DFT results

1. Fr₂MgSe₂ in Ibam, No. 72: MS-PBEl electron effective mass 0.25 m_e
2. HfSnPtS₆ in P312, No. 149: r2SCAN+rVV10 (remark: doubtful) electron effective mass 1.01 m_e
3. Ga₃AlPAs₃ in Pmm2, No. 25: r2SCAN (remark: doubtful) electron effective mass 0.11 m_e
4. Be2GeSiAs2P2 in P1: PBEsol electron effective mass 0.30 m_e
5. zinc blende beryllium polonide: LAK electron effective mass 0.36 m_e
6. GdYNb₂O₈ in I4̄m2, No. 119: PBEsol (remark: doubtful) electron effective mass 5.96 m_e
7. BaHAt in P4/nmm, No. 129: PBEsol electron effective mass 0.46 m_e
8. ordered SrSe₀.₈Te₀.₂ in I4/m, No. 87: r2SCAN (remark: doubtful) electron effective mass 0.39 m_e
9. AlGaSi₂O₆ in P31m, No. 157: vdW-DF2 electron effective mass 1.09 m_e
10. MnZnF₄ in P2₁/c, No. 14: SOGGA (remark: not the ground state) electron effective mass 0.47 m_e
11. ordered BiI₀.₅Br₂.₅ in P1, No. 1: rVV10 electron effective mass 0.59 m_e
12. Au2HgGeS4 in Pmn21: r2SCAN electron effective mass 0.55 m_e
13. ordered Mg₀.₅Cd₀.₅Te in I4̄2d, No. 122: HSE06 electron effective mass 0.15 m_e
14. InSbSe3 in Cmc21, sheet, 1 layer: HISS electron effective mass 0.26 m_e
15. Cd5SSeTe3 in Cm: HISS electron effective mass 0.12 m_e
16. NaLi₂Nb₃Rh₃In₃ in Imm2, No. 44: r2SCAN (remark: doubtful) electron effective mass 0.27 m_e
17. In₂BP₃ in I4̄m2, No. 119: r2SCAN (remark: doubtful) electron effective mass 0.26 m_e
18. SrAg₂GeS₄ in I222, No. 23: r2SCAN+SOC electron effective mass 0.25 m_e
19. Hf4S7Se in Cm: rVV10 (remark: doubtful) electron effective mass 0.60 m_e
20. Cs₂Fe₂I₅Br in Cm, No. 8: r2SCAN (remark: doubtful) electron effective mass 8.81 m_e
21. CsTiTe₂ in C2/c, No. 15: PBEsol (remark: doubtful: the gap is so narrow that the bands may be inverted) electron effective mass 1.62 m_e
22. BaTa₂S₆ in C2/m, No. 12: r2SCAN electron effective mass 0.85 m_e
23. Pb₄CdS₅ in I4, No. 79: r2SCAN electron effective mass 0.23 m_e
24. PbZnTe2 in P3m1, sheet, 1 layer: HISS+SOC electron effective mass 0.16 m_e